crystal	space group	method	volume [Å^3/atom]
Na3BeF5	No. 129	DFT (r2SCAN)	12.2
Cs2Se2	No. 71	r²SCAN+rVV10	47.0
BaCd2PbBi	No. 63	DFT (r2SCAN)	32.0
La2ZnO2Te2	No. 115	DFT (r2SCAN)	23.7